First-principles data

supported Mo_3 cluster on (2×1) Si(100) with a non-alternating NH₂/H termination (one of each per dimer, NH₂ on one side of the row only), lowest-energy isomer located, incl. any surface reaction
functional: rev-vdW-DF2
remark: the same calculation in r2SCAN+rVV10 missed its lab check; may include a change of the surface itself; an atom lies within the surface; includes the cost of raising sunken adatoms to the surface; it reacts with the surface, and a lower structure may well be missing
energy per atom to break the cluster up completely into isolated adatoms on the surface: 0.86 eV

5-atom Ir cluster on TiN(111), with a full layer of O in the places of the next N, and H on one O in three, lowest-lying isomer found, unreacted with the support
functional: r2SCAN+rVV10
remark: this method missed its lab check; a larger cell may hold a lower, longer shape; rests on an intact structure that is metastable against reacting with the surface; the program warned about an electronic state; an idealized termination
energy per atom to break the cluster up completely into isolated adatoms on the surface: 2.93 eV
adatom detachment energy (one atom, final state an isolated adatom): 3.60 eV
ΔE per atom relative to bulk metal: 3.28 eV
binding energy per atom relative to free atoms (positive = bound): 4.30 eV
E_3 + E_2 − E_N (adsorbed clusters, N the total number of atoms): 4.17 eV

a 2-atom W cluster on α-cristobalite SiO2(101) with 4.9 F per nm², lowest form found, unreacted with the surface
functional: rev-vdW-DF2
remark: the same calculation in r2SCAN+rVV10 missed its lab check; rests on an intact structure that is metastable against reacting with the surface; the flat form isn't level
energy per atom to break the cluster up completely into isolated adatoms on the surface: 2.89 eV
adatom detachment energy (one atom, final state an isolated adatom): 5.77 eV
ΔE per atom relative to bulk metal: 5.62 eV
binding energy per atom relative to free atoms (positive = bound): 3.11 eV